Computed values

Compound; Symmetry; Method; Remark; Mixing energy relative to Hf₂ZrSnSe₈ and Hf₂ZrSnS₈ in the C2/m structure [meV atom⁻¹]
SnZrHf₂Se₄S₄; #12; rev-vdW-DF2; doubtful: it includes the strain energy of another functional's geometry; 9.147